First-principles data

We ran r2SCAN on the V_Al–B complex in ScAl [Pm$\bar{3}$m] (B adjacent to 8 Sc and 6 Al) and found that its QTAIM atomic charge q(B) is -1.86 e and its V$_{Bader}$(B) is 21.6 Å3.

When B substituted at the Ti position in non-crystalline Ti$_{42}$Si$_8$N$_{50}$ (unweighted average over sites) is calculated with r2SCAN (remark: a learned potential made the glass), the Bader effective charge of B, positive for electron loss is 1.99 e, the B Bader volume is 3.0 Å3, the on-site magnetic moment of B is 0 μ_B and the shortest B–X distance (X = any atom) is 1.49 Å.